First-principles data

At the anisotropic Eliashberg theory in PBEsol level, Br1 Se1 Ta1 (C2/m, #12) shows a superconducting critical temperature T$_{c}$ (anisotropic Migdal–Eliashberg) of 5.2 K.